DFT results

| Formula | Symmetry | Theory | V/N [A^3/atom] |
|---|---|---|---|
| In₃GaP₃Sb | Amm2 | HSE06 | 26.4 |
| V₂MoOs | Fm3̄m | PBEsol | 13.6 |